DFT results

[OFR2] ZnRh2Mg2 [No. 127], Mg(i)^0, 40 atoms/cell: average DOS within approximately ±0.4 eV of the Fermi level = 0.390 states/eV per atom
[DFT-r2SCAN] Mg3Pd4Al2 [P-3m1], (10-10) surface, 11.3 Å film: average DOS within approximately ±0.2 eV of the Fermi level = 0.342 states/eV per atom
[DFT-r2SCAN] Al2Ga5As2Sb5 [No. 1]: cell length a = 4.260 angstrom, length of lattice vector b = 5.989 angstrom, c-axis lattice parameter = 15.37 angstrom
[DFT-HSE06] Co3Ir3W2 [No. 38], Ag(Ir) (site 1 of 2), on 1 of 12 sublattice sites (remark: doubtful: the cell isn't fully relaxed): average DOS within approximately ±0.4 eV of the Fermi level = 0.391 states/eV per atom, spin polarization near the Fermi level = 14.63 %, net spin magnetic moment per cell = 18.46 Bohr magnetons, maximum local spin moment = 2.004 Bohr magnetons
[DFT-r2SCAN] ZrSnS3Se [C2/m], neutral S-on-Sn antisite (next to 6 S), 24-atom cell, from the pure elements: formation energy = 2.96 eV
[BEEF-vdW] LiFePb2O6, (010) film, about 8 Å thick (on the ordered crystal's own axes) (remark: not the ground state): work function Φ = 5.30 eV
[DFT-HSE06] InTi2N(11-20) surface [No. 160], slab thickness = 6.1 Å: work function Φ = 3.47 eV
[DFT-r2SCAN] Al5Ni2La(010) surface [No. 71], slab thickness = 14.0 Å: surface energy σ = 1.66 J m-2
[DFT-HSE06] Ge7Si4C [Cm], neutral Si vacancy (site 3 of 4), 36-atom cell: average DOS within approximately ±0.4 eV of the Fermi level = 0.110 states/eV per atom
[vdW-DF] In2Sb4Te9 [Cm], sheet, 1 layer: theoretical minimum direct energy gap = 0.671 eV
[DFT-HSE06] CaIn2Bi [P4/mmm], neutral In-on-Ca antisite, 32-atom cell, from the pure elements (remark: doubtful: it includes the strain energy of another functional's geometry): formation energy = 1.97 eV
[SCAN+rVV10] CuPt3CaBa [No. 160]: theoretical bandgap = 0.00 eV
[r2SCAN+SOC] BiAg14Au [No. 38], V(Ag)^0 (site 5 of 7), 32 atoms/cell: average DOS within approximately ±0.4 eV of the Fermi level = 0.291 states/eV per atom
[DFT-HSE06] Pt3Fe(0001) surface [No. 194], slab thickness = 8.9 Å: total magnetic moment per atom = 1.24 μB per atom
[r2SCAN+D3(BJ)] NaCl-type BaO, P(O), on 1 of 16 sublattice sites: substitutional energy = 5.75 eV
[DFT-HSE06] orthorhombic ZrCaO3, Ti(Ca), on 1 of 8 sublattice sites: theoretical largest gap near EF = 3.439 eV, theoretical electronic gap between occupied and empty levels = 1.862 eV, net spin magnetic moment per cell = 2 Bohr magnetons, maximum local spin moment = 1.454 Bohr magnetons